GGA-PBEsol predicts that HfMoNb<sub>2</sub> in P4/mmm has a volume per atom of 17.8 Å³ per atom.
r²SCAN predicts that Sc2ZrO in Cmmm has a volume per atom of 17.6 Å³ per atom.
HSE predicts that CoKO<sub>2</sub> in P4/nmm (+2% (001) biaxial strain, out-of-plane dimension fixed) (remark: not the ground state) has a magnetic moment of 1.00 μB/atom.
rVV10 gives In<sub>2</sub>O<sub>4</sub>Zn in R3m a calculated energy band gap of 0.30 eV.
PET-OMAD-S+D3(BJ) (machine-learned potential) predicts that GeHfO<sub>4</sub> in P2<sub>1</sub>/c has a minimum optical phonon frequency ω<sub>min</sub> at the Γ point (imaginary modes negative) of 58.17 1/cm, a lattice thermal conductivity (κ<sub>xx</sub> + κ<sub>yy</sub> + κ<sub>zz</sub>)/3 at 300 K of 6.562 W m⁻¹ K⁻¹ and an isotopically pure lattice thermal conductivity κ<sub>pure</sub> at 300 K, averaged over x, y and z of 6.616 W m⁻¹ K⁻¹.
r2SCANh+SOC gives AlBiO<sub>3</sub> in Cm a calculated energy band gap of 3.07 eV.
HSE gives CoZr<sub>2</sub> in I4/mmm a magnetic moment of 0.48 μB/atom.
PET-OMat-S+D3(BJ) (machine-learned potential) predicts that LiNa<sub>2</sub>S<sub>4</sub>Ta in P-42m (under uniaxial strain of +2% in the [100] direction, other dimensions fixed) (remark: without LO-TO splitting) has a highest phonon wavenumber at q = 0 (without LO–TO splitting) of 466 1/cm.